Simulation summary

crystal, symmetry, theory, directional harmonic mean hole mass ⟨1/mh*⟩⁻¹ [m_0]
hexagonal AlB3As4, "P-6m2, no. 187", LDA, 0.484